First-principles data

| compound | space group | system | method | result | experiment |
|---|---|---|---|---|---|
| Rb2YScSe4 | P2/m, No. 10 | under uniaxial strain of +1.2% in the [001] direction | r²SCAN | unit-cell parameter a 7.125 Å; b lattice parameter 4.121 Å; length of lattice vector c 8.369 Å; calculated density 4.386 g/cc; average nearest-neighbor distance ⟨d_NN⟩ 2.949 Å; shortest bond length from Sc to its first coordination sphere 2.771 Å | - |
| SrCaSc4O8 | F-43m, No. 216 | - | r²SCAN | unit-cell parameter a 9.164 Å; calculated density 3.759 g/cc; average nearest-neighbor distance ⟨d_NN⟩ 2.151 Å | - |
| Nb2VMn3 | P4/mmm | +3% biaxial strain in the (110) plane | r²SCAN | unit-cell parameter a 2.994 Å; length of lattice vector c 9.249 Å; calculated density 8.059 g/cc; average nearest-neighbor distance ⟨d_NN⟩ 2.551 Å; shortest bond length from Mn to its first coordination sphere 2.504 Å; distance from manganese to the furthest atom in its first coordination sphere 3.193 Å | - |
| CaMnF6 | R-3, No. 148 | (0001) biaxial strain, ε = +1% | HSE06 | unit-cell parameter a 5.609 Å; length of lattice vector c 13.99 Å; calculated density 2.731 g/cc; average nearest-neighbor distance ⟨d_NN⟩ 1.857 Å; shortest bond length from F to its first coordination sphere 1.799 Å; distance from fluorine to the furthest atom in its first coordination sphere 1.799 Å | unstrained CaMnF6 (LiSbF6 type, R-3): a = 5.21, c = 14.13 Å, density = 3.07 g/cm³ (powder, X-ray density) |
| In3Al2P3As2 | R3m, No. 160 | - | HSE06 | unit-cell parameter a 4.107 Å; length of lattice vector c 50.45 Å; calculated density 4.334 g/cc; average nearest-neighbor distance ⟨d_NN⟩ 2.484 Å; shortest bond length from In to its first coordination sphere 2.532 Å; distance from indium to the furthest atom in its first coordination sphere 2.626 Å | - |
| TbFCl2 | C2/c, No. 15 | - | PBEsol | unit-cell parameter a 8.800 Å; b lattice parameter 5.814 Å; length of lattice vector c 6.767 Å; calculated density 5.069 g/cc; average nearest-neighbor distance ⟨d_NN⟩ 2.477 Å; β angle of the conventional unit cell 109.7 ° | - |
| CO2 | R-3m, No. 166 | under 1.5 GPa pressure | HSE06+D3 | unit-cell parameter a 5.144 Å; calculated density 1.824 g/cc; average nearest-neighbor distance ⟨d_NN⟩ 1.162 Å; shortest bond length from C to its first coordination sphere 1.162 Å; distance from carbon to the furthest atom in its first coordination sphere 1.162 Å | CO2 (solid, Pa-3) at ambient pressure: density = 1582 kg/m³ (183 K) |
| MgCdHgTe3 | Imm2 | - | PBEsol | unit-cell parameter a 4.592 Å; b lattice parameter 4.593 Å; length of lattice vector c 19.34 Å; calculated density 5.863 g/cc; average nearest-neighbor distance ⟨d_NN⟩ 2.799 Å; average bond length from Te to its 4 closest atoms 2.805 Å | - |
| Cu2ZnHfS4 | I-42m, No. 121 | (001) biaxial strain, ε = +1.6% | r²SCAN | unit-cell parameter a 5.538 Å; length of lattice vector c 10.38 Å; calculated density 5.208 g/cc; average nearest-neighbor distance ⟨d_NN⟩ 2.334 Å; shortest bond length from S to its first coordination sphere 2.318 Å; distance from sulfur to the furthest atom in its first coordination sphere 2.414 Å | - |
| W2GaSi3 | P4mm, No. 99 | - | r²SCAN | unit-cell parameter a 3.216 Å; length of lattice vector c 8.038 Å; calculated density 10.42 g/cc; average nearest-neighbor distance ⟨d_NN⟩ 2.610 Å | - |
| Cd2HgS2Te | P3m1, No. 156 | - | r²SCAN | unit-cell parameter a 4.325 Å; length of lattice vector c 10.61 Å; calculated density 5.965 g/cc; average nearest-neighbor distance ⟨d_NN⟩ 2.589 Å | - |
| TiRh2Ge2 | I4/mmm | +2% biaxial strain in the (001) plane | r²SCAN | unit-cell parameter a 4.025 Å; length of lattice vector c 10.02 Å; calculated density 8.157 g/cc; average nearest-neighbor distance ⟨d_NN⟩ 2.523 Å; shortest bond length from Ti to its first coordination sphere 3.081 Å; distance from titanium to the furthest atom in its first coordination sphere 3.214 Å | - |